DFT results

compound	space group	system	method	result	measured
LaICl2	P2_1/m, monoclinic	-	r2SCAN+rVV10	crystallographic density Dx 4.74 g/cm^3; E_hull (compound itself excluded from the hull) -8 meV per atom; cohesive energy 4.59 eV/atom	-
Cs2SnCl4	Aea2	-	r2SCAN+rVV10	crystallographic density Dx 3.37 g/cm^3; E_hull (compound itself excluded from the hull) 20 meV per atom; cohesive energy 3.35 eV/atom	-
Mg2AsI	P6_3mc, hexagonal	-	r2SCAN meta-GGA	crystallographic density Dx 3.85 g/cm^3; E_hull (compound itself excluded from the hull) 24 meV per atom; cohesive energy 2.82 eV/atom	-
BaIn3	Pm-3m, cubic	-	DFT (PBE)	crystallographic density Dx 6.29 g/cm^3; E_hull (compound itself excluded from the hull) 144 meV per atom; cohesive energy 2.48 eV/atom; DOS at the Fermi level 0.65 per eV per atom	-
MgIrGa2	P4_2/mnm, tetragonal	-	DFT (PBE)	crystallographic density Dx 7.94 g/cm^3; E_hull (compound itself excluded from the hull) -47 meV per atom; cohesive energy 3.96 eV/atom; DOS at the Fermi level 0.27 per eV per atom	-
ordered MgIn0.5Ga0.5	P4/mmm, tetragonal	-	r2SCAN meta-GGA	crystallographic density Dx 4.69 g/cm^3; E_hull (compound itself excluded from the hull) 20 meV per atom; cohesive energy 2.30 eV/atom; DOS at the Fermi level 0.36 per eV per atom	-
BaMgSnSe4	I-4, tetragonal	-	r2SCAN+rVV10	crystallographic density Dx 4.57 g/cm^3; E_hull (compound itself excluded from the hull) 28 meV per atom; cohesive energy 3.92 eV/atom	-
TlCu2I3	Cmcm, orthorhombic	-	r2SCAN+rVV10	crystallographic density Dx 6.30 g/cm^3; E_hull (compound itself excluded from the hull) 32 meV per atom; cohesive energy 2.84 eV/atom	-
Hg2MoO4·H2O	P1, triclinic	-	r2SCAN meta-GGA	crystallographic density Dx 5.59 g/cm^3; E_hull (compound itself excluded from the hull) 59 meV per atom; cohesive energy 3.76 eV/atom	-
YAl4B	P6/mmm, hexagonal	-	r2SCAN meta-GGA	crystallographic density Dx 3.52 g/cm^3; E_hull (compound itself excluded from the hull) 192 meV per atom; cohesive energy 4.29 eV/atom; DOS at the Fermi level 0.35 per eV per atom	-
Ti4Re3Al	Im-3m, cubic	-	r2SCAN meta-GGA	crystallographic density Dx 10.66 g/cm^3; cohesive energy 6.10 eV/atom; DOS at the Fermi level 0.98 per eV per atom	-
SrSb	P6_3/mmc, hexagonal	-	r2SCAN meta-GGA	crystallographic density Dx 4.65 g/cm^3; E_hull (compound itself excluded from the hull) 20 meV per atom; cohesive energy 3.32 eV/atom; DOS at the Fermi level 0.25 per eV per atom	-
CaHfRh4Si4	P4/mmm, tetragonal	-	r2SCAN meta-GGA	crystallographic density Dx 7.83 g/cm^3; E_hull (compound itself excluded from the hull) 25 meV per atom; cohesive energy 5.89 eV/atom; DOS at the Fermi level 0.21 per eV per atom	-
NaTi3N4	Pmmm, orthorhombic	-	r2SCAN meta-GGA	crystallographic density Dx 4.71 g/cm^3; cohesive energy 5.78 eV/atom; DOS at the Fermi level 0.183 per eV per atom	-
Sm3(BO3)S3	P-1, triclinic	-	r2SCAN+rVV10	crystallographic density Dx 5.83 g/cm^3; E_hull (compound itself excluded from the hull) -8 meV per atom	-
BaCuSbF	P4/nmm, tetragonal	-	r2SCAN+rVV10	crystallographic density Dx 6.33 g/cm^3; cohesive energy 4.41 eV/atom; DOS at the Fermi level 0.32 per eV per atom	-
Sc4N3S	C2/m, monoclinic	-	r2SCAN meta-GGA	crystallographic density Dx 4.10 g/cm^3; E_hull (compound itself excluded from the hull) 89 meV per atom; cohesive energy 6.26 eV/atom; DOS at the Fermi level 0.18 per eV per atom	-
SrHg3Ge	P4/nmm, tetragonal	-	r2SCAN meta-GGA	crystallographic density Dx 9.85 g/cm^3; cohesive energy 1.72 eV/atom; DOS at the Fermi level 0.324 per eV per atom	-
Li2Rh2PdZn	P-6m2, hexagonal	-	r2SCAN meta-GGA	crystallographic density Dx 8.03 g/cm^3; E_hull (compound itself excluded from the hull) 79 meV per atom; cohesive energy 3.55 eV/atom; DOS at the Fermi level 0.47 per eV per atom	-
CuAuI2	I-42d, tetragonal	-	r2SCAN+rVV10	crystallographic density Dx 7.22 g/cm^3; E_hull (compound itself excluded from the hull) 134 meV per atom; cohesive energy 2.72 eV/atom	-
Ra2AcTaO6	R-3, rhombohedral	-	r2SCAN meta-GGA	crystallographic density Dx 9.14 g/cm^3; E_hull (compound itself excluded from the hull) -16 meV per atom; cohesive energy 6.41 eV/atom	-
CaP2O6	P4_12_12, tetragonal	NM calculation	r2SCAN meta-GGA	crystallographic density Dx 2.54 g/cm^3; cohesive energy 5.57 eV/atom	CaP2O6 (tetragonal): density 2.82 g/cm³
TiO(SO4)	Cmcm	-	r2SCAN+D3	crystallographic density Dx 2.75 g/cm^3	TiO(SO4) (phase not stated): density 2.96 g/cm³
Zr3F11	C2, monoclinic	-	r2SCAN meta-GGA	crystallographic density Dx 4.37 g/cm^3; cohesive energy 5.81 eV/atom	-
Bi2Sb	P-3m1, trigonal	-	r2SCAN meta-GGA	crystallographic density Dx 9.10 g/cm^3; cohesive energy 2.30 eV/atom; DOS at the Fermi level 0.513 per eV per atom	Bi2Sb (R-3m): density 8.886 g/cm³ (287.15 K, specific gravity of Bi-Sb alloy)
NbTe4I	P-1, triclinic	-	r2SCAN+D4	crystallographic density Dx 6.07 g/cm^3; E_hull (compound itself excluded from the hull) -2 meV per atom	-
BaCu2Te2	Pnma	-	r2SCAN meta-GGA	crystallographic density Dx 6.67 g/cm^3; E_hull (compound itself excluded from the hull) 28 meV per atom; cohesive energy 3.74 eV/atom	-
LiNi2Al	Fm-3m, cubic	-	DFT (PBEsol)	crystallographic density Dx 5.67 g/cm^3; DOS at the Fermi level 0.66 per eV per atom	-
AgPO3	P2_1/c, monoclinic	-	r2SCAN+rVV10	crystallographic density Dx 4.83 g/cm^3; E_hull (compound itself excluded from the hull) 9 meV per atom; cohesive energy 4.78 eV/atom	-
IBr	Cmcm, orthorhombic	-	r2SCAN+rVV10	crystallographic density Dx 4.71 g/cm^3; E_hull (compound itself excluded from the hull) -30 meV per atom; cohesive energy 1.54 eV/atom	IBr (orthorhombic, Cmc21): density 4.416 g/cm³ (279 K)
TlAlO2	Pna21	-	r2SCAN meta-GGA	crystallographic density Dx 7.24 g/cm^3; E_hull (compound itself excluded from the hull) -10 meV per atom; cohesive energy 5.17 eV/atom	-
CsCu2Cl3	Cmcm, orthorhombic	-	r2SCAN+rVV10	crystallographic density Dx 4.12 g/cm^3; E_hull (compound itself excluded from the hull) 32 meV per atom; cohesive energy 3.37 eV/atom	-